Calculated properties

We ran DFT-r2SCAN on rhombohedral La₃SnO₆ [R-3] and found that its magnetization M is 0.00 Bohr magnetons per atom.